Calculated properties

the gas-phase dissociation CoF(CO)3⁻ → Co(CO)3⁻ + F | ωB97M-V//ωB97X-D3(BJ) (remark: not checked against measurements; far from the other functionals; the double hybrid and the other functionals disagree) | dissociation energy (T = 0 K): 4.44 eV
gas-phase dissociation Ti(NHMe)4⁻ → Ti(NHMe)3 + NHMe⁻ | ωB97M-V//ωB97X-D3(BJ) (remark: not checked against measurements) | dissociation energy (T = 0 K): 3.30 eV
reaction ScCl3(NH3)⁺(g) → ScCl2(NH3)(g) + Cl⁺(g) | ωB97M-V//ωB97X-D3(BJ) (remark: not checked against measurements) | dissociation energy (T = 0 K): 8.02 eV
the gas-phase dissociation SeOCl2⁻ → SeOCl + Cl⁻ | ωB97M-V//ωB97X-D3(BJ) (remark: not checked against measurements) | dissociation energy (T = 0 K): 1.42 eV